gaseous SbFBr⁺, singlet, cation of: bromofluoroantimony
functional: ωB97X-D3(BJ)
d(Sb–F): 1.856 Å
d(Sb–Br): 2.360 Å
Br–Sb–F angle: 98 degrees

gaseous SbFCl2⁻, doublet, anion of: dichlorofluoroantimony
functional: ωB97X-D3(BJ)
d(Sb–F): 1.931 Å
Sb–Cl interatomic distance (central atom to ligand): 2.572 Å
chlorine–antimony–chlorine angle: 174 degrees
Cl–Sb–F angle: 87 degrees

gaseous SbF3⁺, doublet, cation of: antimony trifluoride
functional: ωB97X-D3(BJ)
Sb–F interatomic distance (central atom to ligand): 1.838 Å
narrowest F–Sb–F angle: 105 degrees
maximum F–Sb–F valence angle: 106 degrees

gaseous SbF2⁺, singlet, cation of: antimony difluoride
functional: ωB97X-D3(BJ)
Sb–F interatomic distance (central atom to ligand): 1.838 Å
fluorine–antimony–fluorine angle: 96 degrees